According to LAK on r²SCAN geometries, an In atom (neighbours O at 2.04, 2.04, 2.14, 2.15 and 2.31 Å; nearest metal Ga at 2.84 Å; 2.7 Å from the defect) at interstitial H (charge +1; as a hydroxyl; nearest metals Ga at 2.4 Å, Ga at 2.6 Å, In at 2.7 Å, In at 2.8 Å and In at 2.8 Å) in non-crystalline InGaZnO4 (remark: such values missed their lab check, which had only other elements; a learned potential made the glass) has a ¹¹⁵In C_Q of 226 MHz and an electric field gradient asymmetry parameter of 0.65.